Simulation summary

| crystal | space group | case | theory | N(E) within ~0.4 eV of EF [states/eV per atom] |
|---|---|---|---|---|
| Mg2Al3B10 | P6/mmm | substitutional Ga on the Al site (GaAl) (site 1 of 2), 16.7% Ga | r²SCAN | 0.106 |
| LaPd2GeSb | Cmme | - | TM | 0.435 |